DFT-r2SCAN run on BiSnNi, (11-20)-oriented film, thickness ≈ 8 Å, indices referred to the ordered cell, Pb substituted for the outermost Sn (remark: doubtful) finished: mean density of states in a window of roughly ±0.2 eV centred on EF = 0.501 states/eV per atom